Computed values

HSE06 hybrid DFT gives Mg3Cr3O8 (R-3m) a theoretical energy band gap of 0.4 eV. r²SCAN+rVV10 predicts that Cs6I2Br3 (C2/m) has a theoretical energy band gap of 0.5 eV. GW (G0W0 from HSE06) predicts that CuAuIn2Te4 (I-4) has a theoretical energy band gap of 0.7 eV. Experimentally, RuSe2 (Pa-3) has a band gap of 0.9 eV. G0W0 from PBE predicts that pyrite-type RuSe2 (structure relaxed at the r²SCAN level) has a theoretical energy band gap of 0.6 eV.